1. trigonal La4Ir2I3 [No. 164]: r²SCAN+rVV10 exfoliation energy 15.08 meV/Å²